Calculated properties

| Compound | Symmetry | System | Theory | Result |
|---|---|---|---|---|
| MgGeP2 | I-42d | - | hybrid DFT (HSE06) | lattice constant a 5.764 Å; lattice constant c 10.61 Å |
| ordered In<sub>0.8</sub>Ga<sub>0.2</sub>P<sub>0.4</sub>As<sub>0.6</sub> | C2 | cadmium on the indium site (Cd<sub>In</sub>) (next to 3 As and 1 P), 1/12 substitution | DFT (r2SCAN) | lattice constant a 13.22 Å; lattice constant b 5.910 Å; lattice constant c 9.400 Å; mean distance from the doped site to its 4 nearest neighbours 2.610 Å; change in volume per atom -0.161 % |
| Mg-Zr-Ga compound MgZrGa<sub>6</sub> | P4/mmm | - | DFT (r2SCAN) | lattice constant a 5.846 Å; lattice constant c 4.023 Å |
| Y-In-Bi compound YInBi<sub>2</sub> | - | (110)-cut slab, thickness: approx. 9 Å | DFT (PBEsol) | lattice constant a 5.874 Å; lattice constant b 6.476 Å; mean distance to the nearest neighbour 3.177 Å; height between the outermost atoms 5.991 Å |
| ScIn<sub>2</sub>N<sub>3</sub> (scandium indium nitride) | Immm | - | hybrid DFT (HSE06) | lattice constant a 3.252 Å; lattice constant b 4.626 Å; lattice constant c 9.667 Å; density 7.231 g/cm³; mean distance to the nearest neighbour 2.274 Å; shortest distance between two atoms 2.256 Å |
| Ni-Au-In-Bi compound Ni<sub>6</sub>AuIn<sub>4</sub>Bi | P-6m2 | cadmium on the indium site (Cd<sub>In</sub>) (site 2 of 3), 1/12 substitution | DFT (r2SCAN) | lattice constant a 5.221 Å; lattice constant c 8.685 Å; mean distance from the doped site to its 6 nearest neighbours 2.639 Å; change in volume per atom -0.066 % |
| Sr-Sn-Bi compound Sr<sub>2</sub>Sn<sub>2</sub>Bi | Cmmm | - | DFT (r2SCAN) | lattice constant a 4.550 Å; lattice constant b 16.01 Å; lattice constant c 4.639 Å; density 6.111 g/cm³; mean distance to the nearest neighbour 3.153 Å; shortest distance between two atoms 2.855 Å |
| HfPt<sub>2</sub>Se<sub>3</sub>Te<sub>3</sub> | Cm | - | r2SCAN+D3(BJ) | lattice constant a 19.31 Å; lattice constant b 3.857 Å; lattice constant c 6.135 Å |
| CaTi2O4 | Cmcm | Cr substituting for Ti, 1 in 12 | DFT (r2SCAN) | lattice constant a 3.077 Å; lattice constant b 9.698 Å; lattice constant c 10.03 Å; mean distance from the doped site to its 6 nearest neighbours 2.023 Å; change in volume per atom 0.033 % |
| KNa<sub>2</sub>BiBr<sub>6</sub> (potassium sodium bismuth bromide) | R3 | zinc on the sodium site (Zn<sub>Na</sub>) (site 2 of 2), 1/6 substitution | hybrid DFT (HSE06) | lattice constant a 7.605 Å; lattice constant c 20.75 Å; mean distance from the doped site to its 6 nearest neighbours 3.039 Å; change in volume per atom -0.160 % |
| zinc-blende AlP | F-43m | B substituting for Al, 1 in 27 | DFT (r2SCAN) | lattice constant a 5.447 Å; mean distance from the doped site to its 4 nearest neighbours 2.091 Å; change in volume per atom -1.776 % |
| 2H delafossite AgAlO<sub>2</sub> | - | platinum on the aluminum site (Pt<sub>Al</sub>), 25% Pt doping | DFT (r2SCAN) | lattice constant a 2.931 Å; lattice constant c 12.57 Å; mean distance from the doped site to its 6 nearest neighbours 2.074 Å; change in volume per atom 6.195 % |
| MgO | Fm-3m | Au substituting for Mg, 1 in 16 | DFT (r2SCAN) | lattice constant a 4.248 Å; mean distance from the doped site to its 6 nearest neighbours 2.264 Å; change in volume per atom 3.827 % |
| Pt-Pd-Zn compound Pt<sub>2</sub>PdZn<sub>4</sub> | I4/mmm | cadmium on the zinc site (Cd<sub>Zn</sub>), 1/16 substitution | DFT (r2SCAN) | lattice constant a 6.205 Å; lattice constant c 5.701 Å; mean distance from the doped site to its 12 nearest neighbours 2.872 Å; change in volume per atom 1.492 % |
| Cu2InAlO4 | Pmma | Mg substituting for Cu (site 1 of 2), 1 in 8 | DFT (r2SCAN) | lattice constant a 11.47 Å; lattice constant b 3.061 Å; lattice constant c 5.432 Å; mean distance from the doped site to its 2 nearest neighbours 1.919 Å; change in volume per atom 1.069 % |
| InGaZnO<sub>4</sub> (indium gallium zinc oxide) | R3m | calcium on the indium site (Ca<sub>In</sub>), 1/4 substitution | DFT (r2SCAN) | lattice constant a 3.364 Å; lattice constant c 25.40 Å; mean distance from the doped site to its 6 nearest neighbours 2.329 Å; change in volume per atom 1.123 % |
| Fe<sub>5</sub>Si (iron silicide) | Cmmm | tin on the silicon site (Sn<sub>Si</sub>), 1/6 substitution | DFT (PBEsol) | lattice constant a 2.818 Å; lattice constant b 11.88 Å; lattice constant c 3.910 Å; mean distance from the doped site to its 8 nearest neighbours 2.524 Å; change in volume per atom 2.512 % |
| Ba-Sr-Zn compound BaSr<sub>2</sub>Zn | C2/m | magnesium on the zinc site (Mg<sub>Zn</sub>), 1/8 substitution | DFT (r2SCAN) | lattice constant a 8.214 Å; lattice constant b 8.218 Å; lattice constant c 11.39 Å; mean distance from the doped site to its 8 nearest neighbours 3.583 Å; change in volume per atom 1.320 % |
| CaSc2SiN4 | Cmcm | O substituting for N (next to 1 Si), 1 in 16 | DFT (r2SCAN) | lattice constant a 3.125 Å; lattice constant b 11.02 Å; lattice constant c 10.97 Å; mean distance from the doped site to its nearest neighbour 1.681 Å; change in volume per atom -0.033 % |
| Heusler ScPd<sub>2</sub>Pb | - | bismuth on the lead site (Bi<sub>Pb</sub>), 25% Bi doping | DFT (r2SCAN) | lattice constant a 6.663 Å; mean distance from the doped site to its 8 nearest neighbours 2.927 Å; change in volume per atom 0.716 % |
| Sc<sub>4</sub>InGaN<sub>6</sub> (scandium indium gallium nitride) | Pm | oxygen on the nitrogen site (O<sub>N</sub>) (next to 1 In and 5 Sc), 1/12 substitution | DFT (r2SCAN) | lattice constant a 5.513 Å; lattice constant b 3.162 Å; lattice constant c 7.757 Å; mean distance from the doped site to its 6 nearest neighbours 2.294 Å; change in volume per atom -0.188 % |
| W-Mo-Pt compound W<sub>2</sub>Mo<sub>7</sub>Pt<sub>3</sub> | Pm | hafnium on the tungsten site (Hf<sub>W</sub>) (site 2 of 2), 1/4 substitution | DFT (r2SCAN) | lattice constant a 5.638 Å; lattice constant b 3.928 Å; lattice constant c 8.977 Å; mean distance from the doped site to its 12 nearest neighbours 2.878 Å; change in volume per atom 1.453 % |
| HfPt2NiSi4 | Pm | Ag substituting for Pt (9-fold site), 1 in 8 | DFT (r2SCAN) | lattice constant a 5.478 Å; lattice constant b 3.715 Å; lattice constant c 5.972 Å; mean distance from the doped site to its 9 nearest neighbours 2.739 Å; change in volume per atom 1.277 % |
| Mo-Mn-Fe-Al compound MoMnFeAl | F-43m | - | DFT (r2SCAN) | lattice constant a 5.816 Å |